Simulation summary

| Compound | Symmetry | Case | Functional | Remark | Result |
|---|---|---|---|---|---|
| CH3CH(a) → CH3C(a) + H(a) on the W(110) facet | - | - | optB88-vdW//rev-vdW-DF2 | not checked against measurements | reaction energy (each species adsorbed separately) -0.95 eV |
| NH2/NH-terminated amorphous Si3N4 (4.3 NH2/nm², 4.3 NH/nm²) | - | reaction N-H* + Mo(NtBu)2(NMe2)2 → N-Mo(NtBu)2(NMe2)* + HNMe2 (Mo(NtBu)2(NMe2)2 = bis(tert-butylimido)bis(dimethylamido)molybdenum) at a full inhibitor layer of acetic acid (bound by AcOH + NH2* → C2H3O2* + NH3; 4.3 per nm²), less one molecule per cell,, 1.16 nm² surface unit cell | r2SCAN+rVV10 | an unconfirmed saddle; one patch of a glass that a learned potential made; the slab has a lower form | reacting H-N distance at the transition state (shorter of two) 1.04 Å; reacting H-N distance at the transition state (longer of two) 2.08 Å; reacting Mo-N distance at the transition state (shorter of two) 2.15 Å; reacting Mo-N distance at the transition state (longer of two) 3.01 Å |
| SiC | P63mc, no. 186 | C on Si's site at the double Shockley stacking fault (6,2) on (0001), polytype 4H, Zhdanov numbers along the outward normal of the Si face, net charge 0 | r2SCAN (VASP) | not checked against measurements | segregation energy (on the site nearest the fault plane, negative if bound, from the bulk's cubic site) 0.007 eV |
| ZrSi | Cmcm | Si vacancy | PBEsol | the same calculation in r2SCAN missed its lab check on diffusion in compounds; a lower path may exist | migration barrier (along b) 5.14 eV; activation energy of diffusion, formation plus migration (along b, stoichiometric crystal at 300 °C) 7.58 eV |
| W2C | P-31m | Cu on C's site, the lowest of the inequivalent sites | r2SCAN | - | Bader charge of Cu -0.49 e; magnetic moment of Cu 0.0 μB; relaxation volume 5.9 Å³; shortest Cu-C distance 2.10 Å; shortest Cu-W distance 2.39 Å |
| gas-phase SiCl2(AsH3) fragmentation yielding SiCl2 and AsH3 | - | - | CCSD(T)//ωB97X-D3(BJ) | not checked against measurements | bond dissociation energy at 0 K 0.13 eV |
| cyclic CH(O)CHCHCHCH adsorbed on the Mo(321) surface | - | - | RPBE//rev-vdW-DF2 | the same calculation in rev-vdW-DF2 missed its lab check | formation energy (against H2O(g), CH4(g) and H2(g)) 5.29 eV |
| pristine Si(100) with tilted dimers in a p(2×2) arrangement | - | reaction GeCl4 → GeCl3* + Cl*, 1.18 nm² surface unit cell | rev-vdW-DF2//r2SCAN+rVV10 | r2SCAN+rVV10 missed its lab check on barriers; a lower path may exist; a lower, reacted state exists | activation barrier (from the adsorbed state) 0.09 eV |